Computed values

Formula & System & Functional & Remark & Co 4s share of the extra electron's orbital in the relaxed anion [%] & C 2s share of the extra electron's orbital in the relaxed anion [%] & Co 3d share of the extra electron's orbital in the relaxed anion [%] & Share of the extra electron's orbital in the relaxed anion that lies outside the free atoms' occupied shells [%] & Root-mean-square radius of the extra electron's orbital in the relaxed anion [Å] \\
\hline
gaseous Co(CO) & name: carbonylcobalt & ωB97M-V//ωB97X-D3(BJ) & spin-contaminated & 54 & 10 & 6 & 31 & 2.2 \\